crystal, space group, system, theory, result
SrMgAg, P4/nmm, "(100) surface, 9.1 Å film", HSE06, N(E) within ~0.2 eV of EF 0.456 states/eV per atom
ordered Mg0.375Zn0.625O, No. 160, "Sb_Mg (site 3 of 3), substituted fraction x = 1/9", r2SCAN+SOC, energy of substitution 6.48 eV